Task: estimate the r²SCAN+U result for CuV2O5 [P-1].
Answer: largest atomic magnetic moment 0.71 μ_B, net magnetization 0.13 T and energy of the lowest non-ferromagnetic order relative to the ferromagnetic state 2 meV per magnetic atom

Task: estimate the r²SCAN+U result for La3Fe2CrO9 [I212121].
Answer: total magnetic moment per atom 0.00 μB per atom